r²SCAN gives cadmium substituting for carbon (Cd_C) in 4H-SiC [P6_3mc] (lattice site of multiplicity 2 and Wyckoff letter b, bonded to 4 Si, bond lengths averaging 1.88 Å) a QTAIM charge of the Cd atom with the defect in the +4 charge state of 0.00 e, a QTAIM charge of the Cd atom with the defect in the +3 charge state of -0.22 e and a QTAIM charge of the Cd atom with the defect in the -1 charge state of -0.97 e. r²SCAN predicts that cadmium substituting for tantalum (Cd_Ta) in B-Ta2O5 has a QTAIM charge of the Cd atom with the defect in the +3 charge state of 1.41 e, a QTAIM charge of the Cd atom with the defect in the +2 charge state of 1.41 e, a QTAIM charge of the Cd atom with the defect in the +1 charge state of 1.41 e and a QTAIM charge of the Cd atom with the defect in the -3 charge state of 1.41 e. r²SCAN+rVV10 predicts that a top Cd atom (originally bonded to 7 F) carrying 1 CH3COO (the surface has 1 F fewer) on CdF2(111) (1.50 nm² cell) has a net Bader charge on the Cd atom of 1.51 e, a sum of the Bader charges of the ligands of -0.67 e, an outward movement of the Cd atom of 0.00 angstrom, a shortest Cd–surface bond length of 2.29 angstrom and a residual coordination number of the Cd atom to the surface of 6. r²SCAN+rVV10 gives cadmium substituting for tungsten (Cd_W) in 2H-WS2 [P6_3/mmc] (remark: this charge state isn't settled) a QTAIM charge of the Cd atom with the defect in the 0 charge state of 0.89 e and a QTAIM charge of the Cd atom with the defect in the -2 charge state of 0.92 e. r²SCAN predicts that a substitutional cadmium dopant (Cd_Si) in Si (remark: may be far off, from a poor partition) has a QTAIM charge of the Cd atom with the defect in the -1 charge state of -0.07 e and a QTAIM charge of the Cd atom with the defect in the -2 charge state of -0.11 e. r²SCAN predicts that cadmium substituting for germanium (Cd_Ge) in GeSi3 [P-4m2] (atomically ordered alloy) (remark: this charge state isn't settled; may be far off, from a poor partition) has a QTAIM charge of the Cd atom with the defect in the 0 charge state of 0.00 e. r²SCAN predicts that cadmium substituting for lanthanum (Cd_La) in hexagonal La2O3 has a QTAIM charge of the Cd atom with the defect in the +1 charge state of 1.24 e, a QTAIM charge of the Cd atom with the defect in the -1 charge state of 1.23 e and a QTAIM charge of the Cd atom with the defect in the -3 charge state of 0.16 e.